Computed values

We ran r2SCAN+rVV10 on chalcopyrite CuAlTe2(110) grown on cubic InAs(110), coincidence cell 3 and found that its work of separation W_sep is 0.55 J/m2, its smallest atom-to-atom distance between the two slabs is 2.38 Å and its interfacial dipole step Δ_dip is 0.13 eV.
We ran r2SCAN+rVV10 on cubic RuSi(110) grown on cubic BP(110) and found that its ideal work of separation is 2.53 J/m2, its shortest nearest-neighbour distance across the interface is 1.99 Å and its interface dipole (ID) is 0.32 eV.
We ran r2SCAN+rVV10 on hexagonal Hf5Ge3(10-10) grown on hexagonal WSe2(0001) (remark: this method failed a lab check: work of separation) and found that its ideal work of separation is 1.29 J/m2.
When trigonal Si3N4(10-10) grown on cubic antiperovskite Ca3PN(110) is calculated with r2SCAN+rVV10, the ideal work of separation is 2.69 J/m2, the shortest nearest-neighbour distance across the interface is 1.65 Å and the interface dipole (ID) is 1.29 eV.
We ran r2SCAN+rVV10 on trigonal ZrS2(0001) grown on rhombohedral Ga3PO7(11-20) and found that its ideal work of separation is 0.88 J/m2, its shortest nearest-neighbour distance across the interface is 1.91 Å and its interface dipole (ID) is -0.54 eV.
When hexagonal NiSb(10-11) grown on tetragonal PbTiO3(100) is calculated with r2SCAN+rVV10 (remark: this method failed a lab check: work of separation), the ideal work of separation is 1.43 J/m2.
When Pt(001) on Bi2O3(010) (bismite structure) is calculated with r2SCAN+rVV10 (remark: this method failed a lab check: a work of adhesion's change between two substrates), the ideal work of separation is 1.19 J/m2, the work of adhesion Wad (at most 2γ_metal) is 1.19 J/m2 and the wetting angle is 122 deg.
We ran r2SCAN+rVV10 on Pca21 ZrO2(100) on I4/mmm Ba4Sb2O(001) and found that its ideal work of separation is 0.91 J/m2, its shortest nearest-neighbour distance across the interface is 2.71 Å and its interface dipole (ID) is 1.22 eV.
We ran r2SCAN+rVV10 on bilayer NbTe2 (remark: this method failed a lab check: work of separation) and found that its W_sep is 0.473 J/m2.
We ran r2SCAN+rVV10 on Pm-3n Nb3Sn(100) on Cmcm La3TaO7(100) (remark: this method failed a lab check: work of separation) and found that its ideal work of separation is 1.92 J/m2.
When monoclinic Ga2Se3(010) grown on rhombohedral PrAlO3(10-14) is calculated with r2SCAN+rVV10, the ideal work of separation is 0.72 J/m2, the shortest nearest-neighbour distance across the interface is 1.93 Å and the interface dipole (ID) is 0.75 eV.
We ran r2SCAN+rVV10 on M-LiTa3O8(110) grown on pyrochlore Ca2Nb2O7(110) and found that its ideal work of separation is 1.19 J/m2, its shortest nearest-neighbour distance across the interface is 1.91 Å and its interface dipole (ID) is 1.87 eV.
We ran r2SCAN+rVV10 on tetragonal InGaP2(100) [zincblende (110)] grown on hexagonal CaIn2P2(10-10) and found that its ideal work of separation is 0.82 J/m2, its shortest nearest-neighbour distance across the interface is 2.53 Å and its interface dipole (ID) is 0.81 eV.
When orthorhombic Te2SO7(010) grown on TiO2(100) (P4_2/mnm) is calculated with r2SCAN+rVV10, the ideal work of separation is 0.32 J/m2, the shortest nearest-neighbour distance across the interface is 2.22 Å and the interface dipole (ID) is -1.08 eV.
When α-V3S(110) grown on cubic PbS(100) is calculated with r2SCAN+rVV10 (remark: this method failed a lab check: work of separation), the ideal work of separation is 1.73 J/m2.
When cubic AlAs(110) grown on half-Heusler HoNiSb(110) is calculated with r2SCAN+rVV10, the ideal work of separation is 1.39 J/m2, the shortest nearest-neighbour distance across the interface is 2.37 Å and the interface dipole (ID) is 0.92 eV.
When triclinic Te3SeO8(001) grown on rhombohedral YOF(0001) is calculated with r2SCAN+rVV10, the ideal work of separation is 0.31 J/m2, the shortest nearest-neighbour distance across the interface is 2.73 Å and the interface dipole (ID) is -0.24 eV.
When ferroelectric orthorhombic ZrO2(100) grown on tetragonal Ba2HfS4(001) is calculated with r2SCAN+rVV10, the ideal work of separation is 0.92 J/m2, the shortest nearest-neighbour distance across the interface is 2.70 Å and the interface dipole (ID) is 1.63 eV.
When tetragonal Sr2ZnN2(001) grown on trigonal Si3N4(10-10) is calculated with r2SCAN+rVV10, the ideal work of separation is 2.49 J/m2, the shortest nearest-neighbour distance across the interface is 1.64 Å and the interface dipole (ID) is -2.06 eV.
We ran r2SCAN+rVV10 on Pt(111)/NaCl(110) (rock salt structure) (remark: this method failed a lab check: a work of adhesion's change between two substrates) and found that its ideal work of separation is 0.66 J/m2, its work of adhesion Wad (at most 2γ_metal) is 0.66 J/m2 and its wetting angle is 133 deg.
When F-43m SiGe(110) on Pnma PrScO3(100) is calculated with r2SCAN+rVV10, the ideal work of separation is 1.96 J/m2, the shortest nearest-neighbour distance across the interface is 1.71 Å and the interface dipole (ID) is 2.05 eV.
We ran r2SCAN+rVV10 on Ag(111)/Ta-terminated TaN(10−12) (tungsten carbide structure) and found that its ideal work of separation is 2.69 J/m2, its work of adhesion Wad (at most 2γ_metal) is 2.48 J/m2, its wetting angle is 0 deg and its interfacial distance is 2.16 Å.
We ran r2SCAN+rVV10 on rhombohedral GaF3(10-14) grown on orthorhombic Sr2Nb2O7(010) and found that its ideal work of separation is 1.02 J/m2, its shortest nearest-neighbour distance across the interface is 1.99 Å and its interface dipole (ID) is 3.52 eV.
We ran r2SCAN+rVV10 on hexagonal Cd(0001) grown on ferroelectric orthorhombic HfO2(100) (remark: this method failed a lab check: work of separation) and found that its ideal work of separation is 0.51 J/m2.